Task: estimate the r2SCAN meta-GGA result for a Na interstitial in zinc-blende GeSi (remark: may include the filling of a band).
Answer: binding energy of one added Na atom -1.68 eV and voltage for one added Na atom -1.68 V

Task: estimate the r2SCAN meta-GGA result for a Na interstitial in BOYS (Sr3Y(BO3)3) in R-3.
Answer: binding energy of one added Na atom -2.59 eV, voltage for one added Na atom -2.59 V, volume that one added Na atom takes up 11.2 Å³ and change of the cell's net moment with one Na atom added 1 μB

Task: estimate the r2SCAN meta-GGA result for a Na interstitial in α-trisilicon tetranitride.
Answer: binding energy of one added Na atom -2.55 eV, voltage for one added Na atom -2.55 V, volume that one added Na atom takes up 4.3 Å³ and change of the cell's net moment with one Na atom added 0.00 μB